First-principles data

Within PBEsol, Te substituting for P in Hg2SnSiP4 [I-4] (1 in 16) (remark: doubtful) is found to have a substitution energy of 0.79 eV. Within PBEsol, Ag substituting for Ca in RbCaH3 [Pm-3m] (1 in 8) is found to have a substitution energy of 3.54 eV. Ga substituting for Si (site 6 of 9) in Si [P21/m] (1 in 36) was studied in r²SCAN, where its substitution energy equals 0.78 eV. Y substituting for Ti in B2 TiRu [Pm-3m] (1 in 16) was studied in r²SCAN, where its substitution energy equals 1.91 eV. The point defect La_Ba in Ba₂Zn₆Sn₃ [P31m, #157] (1 of 6 replaced) was studied in PET-OMat-S (machine-learned potential), where its substitution energy equals -0.42 eV. Within PET-OMAD-S (machine-learned potential), the point defect Al_As in a sheet of SnAs (1 of 18 replaced) is found to have a substitution energy of 1.49 eV. Within r²SCAN, the point defect In_Mg in Mg₂YPd₅ [I4/mmm, #139] (1 of 8 replaced) is found to have a substitution energy of 0.06 eV. The point defect Bi_Ge in ZnGeSn₂O₆ [R3, #146] (1 of 4 replaced) was studied in r²SCAN, where its substitution energy equals 0.40 eV. The point defect Cu_Nb in NbO [Pm3̄m, #221] (1 of 12 replaced) was studied in r²SCAN, where its substitution energy equals 2.60 eV. Within PBEsol, B substituting for N in Ti3Zn3N [Fd-3m] (1 in 4) is found to have a substitution energy of 3.22 eV. Within PBEsol, Ti substituting for Zr in Zr4AuAs [P4/mcc] (1 in 16) is found to have a substitution energy of 0.47 eV. Within OFR2, the point defect Ga_Si in HfRh₄Zn₂Si [P4/mmm, #123] (1 of 4 replaced) (remark: doubtful: it includes the strain energy of another functional's geometry) is found to have a substitution energy of 0.05 eV. Sr substituting for Lu in LuIr3B2 [P6/mmm] (1 in 6) was studied in PET-OMAD-S (machine-learned potential), where its substitution energy equals 0.99 eV. Ga substituting for Al in Sc6Al2CO [Fm-3m] (1 in 8) was studied in PBEsol, where its substitution energy equals -0.41 eV. Within r²SCAN, the point defect Cl_P in MnFe₄B₂P [Fmmm, #69] (1 of 4 replaced) (remark: doubtful) is found to have a substitution energy of 3.75 eV. The point defect Pb_Mo (site 2 of 2) in MoN [P6₃/mmc, #194] (1 of 16 replaced) was studied in BEEF-vdW, where its substitution energy equals 6.18 eV. Within BEEF-vdW, the point defect Nb_Ag in AgAlS₂ [P3m1, #156] (1 of 9 replaced) (remark: doubtful: it includes the strain energy of another functional's geometry) is found to have a substitution energy of 1.80 eV. Cd substituting for Ga in LaAuGa2Al4 [P4/mmm] (1 in 8) was studied in r2SCAN+SOC, where its substitution energy equals 0.63 eV. Within MACE-MPA-0 (machine-learned potential), Ca substituting for Y (14-fold site) in Y5Ir3 [P63/mcm] (1 in 20) is found to have a substitution energy of 0.59 eV. Within MACE-MPA-0+D3(BJ) (machine-learned potential), the point defect Bi_Hg (next to 1 S and 3 Se) in Cd₄Hg₂S₅Se [P3m1, #156] (1 of 6 replaced) is found to have a substitution energy of 0.44 eV. The point defect Ag_Sr in SrGa₂Te₄ [Cccm, #66] (1 of 4 replaced) was studied in SG4 (remark: doubtful: it includes the strain energy of another functional's geometry), where its substitution energy equals 4.35 eV. Within HSE06, the point defect Pb_Sn in Nb₆IrSn [Pm3̄, #200] (1 of 4 replaced) (remark: doubtful: it includes the strain energy of another functional's geometry) is found to have a substitution energy of 1.18 eV. Within SevenNet-l3i5 (machine-learned potential), O substituting for N in InGa3N2As2 [Cmm2] (1 in 8) is found to have a substitution energy of -2.53 eV. Within PET-OMAD-S (machine-learned potential), the point defect Ge_Ga in AgCd₂GaS₂Se₂ [Pm, #6] (1 of 4 replaced) is found to have a substitution energy of 0.70 eV.